Calculated properties

Crystal & Space group & Case & Theory & Remark & Result \\
\hline
isolated Al adatom at an Cu-alloyed B-type step edge on Al(111) (Cu in alternate edge sites) & - & - & PBEsol & the same calculation in r2SCAN+rVV10 missed its lab check on metal adatoms; the added element's arrangement is assumed & adsorption energy at the step's foot, from the free atom (negative if bound) -3.558 eV \\
the reaction Co(acac)3* → Co(CH3C(O)CHC(CH2)O)(acac)2* + H* on Co/Si-terminated CoSi(100) precovered with 10.2 H per nm² & - & 1.56 nm² cell, acac: acetylacetonate & optB88-vdW//rev-vdW-DF2 & the same calculation in rev-vdW-DF2 missed its lab check on clean surfaces' barriers; it binds differently on the clean surface & energy of the transition state less that on the clean surface, both relative to the gas 1.88 eV \\
bare, distorted (100) surface of cubic TaN & - & O atom (bonded to C and Si) of intact adsorbed Si(OEt)4, at a coverage of 0.65/nm² & r2SCAN on r2SCAN+rVV10 geometries & the thin slab distorts; the surface is metastable, as it has a lower form; the hole is probably overscreened in this small cell & Bader charge of O (with the core hole, counting its charge) -0.81 e; adsorbate's gain of Bader electrons with the core hole (which overstates the charge transfer) 0.53 \\
trigonal C1 W2 & No. 162 & C-site Au ($\mathrm{Au_{C}}$), most stable of the symmetry-inequivalent sites, chemical-potential limits from the pure elements or the onset of spontaneous vacancies, other compounds neglected & r²SCAN & not checked against measurements & solution energy (W-rich, Au from bulk Au) 5.92 eV; solution energy (C-rich, Au from bulk Au) 6.00 eV \\
Hf1 O4 Zr1 & No. 7 & complex formed by Hf-site Ta and Zr-site La ($\mathrm{Ta_{Hf}}$–$\mathrm{La_{Zr}}$), polar orthorhombic phase, Hf and Zr in alternate (001) planes, charge -1, spin 1/2, about C1 symmetry, nucleus: Zr with 7 O at 2.04 to 2.26 Å, 3.45 Å from the atom with the most spin & r2SCAN on HSE06 geometries & hardly checked against measurements for such a metal; the isotropic part lacks core polarization; in a test radical the isotropic part was over 25% off the all-electron value & axial ⁹¹Zr hyperfine coupling b (A∥ = a + 2b) -0.55 MHz \\
monoclinic HfO$_2$ & No. 14 & complex formed by the O vacancy and Hf-site Mg ($\mathrm{V_{O}}$–$\mathrm{Mg_{Hf}}$), at the O site with 4 Hf neighbors (average distance 2.20 Å), spin moment 1 μB in the -1 charge state and 0 μB in the -2 charge state, with the -1 charge state in a metastable structure & HSE06 & the host also self-traps holes; such values missed their lab check & emission width at 0 K (hole capture at charge -2) 0.49 eV \\
adsorbed SiF$_3$N(CH$_3$)$_2$ on Ni–Si-terminated NiSi(010) (lattice constants ordered b < a < c) & - & - & detailed balance with unit sticking on r2SCAN+rVV10//rev-vdW-DF2 & the same calculation in rev-vdW-DF2 missed its lab check on binding energies & log10 of the desorption rate constant in s⁻¹ (200 °C) 9.9; log10 of the desorption rate constant in s⁻¹ (300 °C) 11.2; log10 of the desorption rate constant in s⁻¹ (400 °C) 12.1 \\
amorphous Ga-Zn oxide (Ga:Zn = 2:1) & - & O atom (bonded to 3 Ga; 3.03 Å from the defect) at interstitial H (charge -1; as a hydroxyl; nearest metals Ga at 2.4 Å, Zn at 2.5 Å, Zn at 2.6 Å, Zn at 2.6 Å and Ga at 2.7 Å) & HSE06 on r2SCAN geometries & such values missed their lab check; a learned potential made the glass; metals trap two of the electrons; includes a lasting rearrangement of the glass & quadrupole coupling C_Q of ¹⁷O 5.93 MHz \\
the reaction NiI2* → NiI* + I* on Al-terminated NiAl(100) & - & - & RPBE//rev-vdW-DF2 & the top lies below the separated reactants or products & activation barrier from the adsorbed reactant -0.01 eV \\
alpha-Al2O3 & R-3c & V on Al's site, charge +2, no free-carrier scattering, 1e20 defects/cm³ & PBEsol (partly with r2SCAN force constants) + T-matrix and Boltzmann transport & the same calculation in r2SCAN missed its lab check on dopants that give free carriers; the defect's scattering is probably a little low & lattice thermal conductivity at 300 K (perpendicular to c) 29.7 W/(m K); lattice thermal conductivity at 300 K (along c) 30.2 W/(m K) \\
4H-SiC & No. 186 & complex formed by a C self-interstitial and Si-site Ti ($\mathrm{C_{i}}$–$\mathrm{Ti_{Si}}$), 4H polytype, charge -1, spin 1/2, on the quasi-cubic site of Si, about Cs symmetry, nucleus: Si with 4 C at 1.85 to 1.90 Å, 2.89 Å from the atom with the most spin, mean of 2 alike & HSE06 & the isotropic part lacks core polarization & principal ²⁹Si hyperfine value (smallest in size) -20.2 MHz; principal ²⁹Si hyperfine value (middle in size) -20.6 MHz; principal ²⁹Si hyperfine value (largest in size) -22.5 MHz \\
3-atom Pd nanocluster on β-Si$_3$N$_4$(10-10) whose surface holds 4.5 NH$_2$ and 4.5 NH per nm² & - & most favorable adsorption geometry found, cluster unreacted with the surface & r2SCAN+rVV10 & this method missed its lab check; may include a change of the surface itself; the flat form isn't level & binding energy per atom against isolated adatoms (positive if bound) 0.52 eV; energy to detach one atom as an isolated adatom 1.06 eV \\
In-Ga-O in the amorphous phase (In:Ga at. ratio 2:1) & - & O atom (bonded to 4 In; to 3 In and 1 Ga without the defect; 2.27 Å from the defect) at an O vacancy (charge +2; the missing O was bonded to 4 In; nearest metals In at 1.8 Å, In at 2.3 Å, In at 2.5 Å, In at 2.8 Å and Ga at 3.5 Å) & r²SCAN & such values missed their lab check; a learned potential made the glass; includes a lasting rearrangement of the glass & quadrupole coupling C_Q of ¹⁷O 5.13 MHz; field-gradient asymmetry η 0.83 \\
fully Cl-covered Si(111) (one terminal Cl per top Si) & - & C atom (in CF2; bonded to 2 F, and to Cl and Si of the surface) of reacted CF2 (turned into CClF2 (with Cl from the slab, on Si)), at a coverage of 0.87/nm² & HSE06 ΔSCF on r2SCAN+rVV10 geometries & other products may be lower & core-level C 1s binding energy (from the vacuum level of the adsorbate-free surface, calibrated to one measured line) 295.10 eV \\
OH-terminated amorphous InGaZnO$_4$ (6.9 OH nm⁻²) & - & band of the O-H stretch of weakly hydrogen-bonded OH bonded to two Zn (one mode per cell) at the reacting site after the step O-AlCl2* + H2O → O-AlCl(OH)* + HCl (earlier: AlCl3 monomer binds at O-H and loses Cl as HCl), 1.2 nm² supercell & PBEsol & one small patch, and a learned potential made the glass; the product may have lower forms & mean length of the stretching bonds 0.984 Å \\
α-cristobalite SiO2(101) with 4.9 single silanols per nm² & - & band of the symmetric N-C stretch of CH3 bonded to N (3 modes per cell) at the reacting site after the step Ge-O-H* + Hf(NMe2)4 → Ge-O-Hf(NMe2)3* + HNMe2 (earlier: GeCl4 binds at O-H and loses Cl as HCl, then H2O replaces the grafted group's Cl with OH, releasing HCl (three times)), 1.6 nm² cell & PBEsol & such values missed their lab check in r2SCAN+rVV10; the product may have lower forms & harmonic wavenumber (intensity-weighted mean) 960 cm-1 \\
hexagonal La$_2$O$_3$(0001) dosed from the pristine state to 7.5 adsorbed HCl per nm² & - & surface unit cell of 1.20 nm² & r2SCAN+rVV10 & a rebuilt layer, which a real surface needn't reach & shift of the vacuum level from the unmodified surface (against the potential deep in the slab) 0.73 eV \\
clean AlN(10-10) surface & - & surface Al atom (bonded to 3 N, and to O of the adsorbate; level with the adsorbate-free surface's top heavy atom) beside intact adsorbed N2O, at a coverage of 1.08/nm² & r2SCAN ΔSCF on r2SCAN+rVV10 geometries & its lab check passed, but had no case like this & core-level Al 2p3/2 binding-energy shift (relative to the substrate's own line) 0.72 eV; initial-state part of the Al 2p3/2 shift (relative to the substrate's own line) 0.42 eV; final-state (screening) part of the Al 2p3/2 shift (relative to the substrate's own line) 0.30 eV \\
an O vacancy near the interface of HfO2 on Ga-terminated GaAs(001) & - & 3.5 Å into the amorphous HfO2 from interface 2, the lower cation-terminated (001) face of GaAs against HfO2, at a site bonded to 2 Hf & r²SCAN & one site in one model; one charge is only metastable; includes a wider rearrangement of the stack; the defect moves or rebonds away from this site; a lower structure may be missing; the same calculation in HSE06 missed its lab check & transition level above valence band of GaAs (+2/+1) 2.29 eV \\
thermal ALD of Pt on Pt(111) from Pt(CH3)2(CO)2, then H2O & - & doses: 10 Pa for 2 s then 100 Pa for 10 s, with 5 s purges & a mean-field microkinetic model on r2SCAN+rVV10//rev-vdW-DF2 (worse than guessing on published processes) & this model missed its lab check; the model has no sink for the precursor's carbon, so any that stays limits growth; saturation is unsure, as dense layers rebuild the surface & lowest temperature of the ALD window (scanned from 50 to 400 °C) 300 °C \\
bare Ta(110) & - & W atom (in F4W; bonded to 4 F, and to Ta of the surface) of reacted WF6 (split into F4W (on Ta) and 2 × F (on Ta)), coverage 0.81 per nm² & r2SCAN ΔSCF on r2SCAN+rVV10 geometries & its lab check passed, but had no case like this; its calibration, in a metal, may not carry over; other products may be lower; less sure for a transition metal in a compound & core-level W 4f7/2 binding energy (from the Fermi level, calibrated to one measured line) 32.37 eV \\
antipolar orthorhombic (Pbca) ZrO2 with Si on 6.25% of the cation sites and Ti on 6.25% of the cation sites & - & stress-free, one quasi-random Zr28Si2Ti2O64 cell & r²SCAN & not checked against measurements & shortest edge of the pseudocubic cell 4.995 Å; middle edge of the pseudocubic cell 5.089 Å; longest edge of the pseudocubic cell 5.215 Å \\
gaseous YCp3 & - & name: tris(cyclopentadienyl)yttrium & binary-encounter-Bethe (BEB) theory on G0W0 levels//ωB97X-D3(BJ) & not checked against measurements & electron-impact ionization rate coefficient (Maxwellian electrons, kT = 2 eV) 2.4e-15 m³/s; electron-impact ionization rate coefficient (Maxwellian electrons, kT = 3 eV) 1.4e-14 m³/s; electron-impact ionization rate coefficient (Maxwellian electrons, kT = 5 eV) 7.3e-14 m³/s; electron-impact ionization rate coefficient (Maxwellian electrons, kT = 10 eV) 3.3e-13 m³/s \\
cubic C & No. 227 & titanium replacing carbon at the Shockley partial of 30° character, Burgers vector 1/6⟨112⟩, line along ⟨110⟩, glide plane (111), core structure: glide set, with its core atoms paired along the line, one defect per 10.1 Å of line & r²SCAN & - & distance from Ti to its nearest atom (in the bulk, charge 0) 1.80 Å; Löwdin charge of Ti (in the bulk, charge 0) 0.89 e; relaxation volume (in the bulk, charge 0) 11.4 Å³ \\